First-principles data

compound, space group, system, functional, remark, result
Pb6SnSe7, I4/mmm, -, HSE06, -, calculated band gap 0.5 eV
ordered Mg3In0.5Al0.5, P4/mmm, -, PBEsol, -, bulk elastic modulus 44 GPa
VHfNbC3, P-3m1, -, HSE06, doubtful: it includes the strain energy of another functional's geometry, E_form -0.7 eV/atom
TiW2NbC2, Pm, on the lattice of TiTa2NbC2, PBEsol, -, electron-phonon coupling parameter 0.295; mean free path of electrons at 300 K 7.918 nm
ordered Be2Ge0.5Sn0.5, R-3m, -, PBEsol, -, wavenumber of the lowest-lying optical phonon at the Brillouin zone centre (negative if imaginary) -62.31 cm⁻¹
PtAgGa6, P-6m2, -, HSE12s+SOC, -, N(E) within ~0.2 eV of E_F 0.319 states/eV per atom
Y4ZnGe3, P4/mmm, -, PBEsol, -, volume 22 Å³/atom
K2RbOBr, P4/mmm, -, PBEsol, -, calculated band gap 0.6 eV